## TiTa2Mo6 (P-31m)
SevenNet-0 (machine-learned potential) results
lowest optical phonon at the zone centre (negative if imaginary): 63.86 cm⁻¹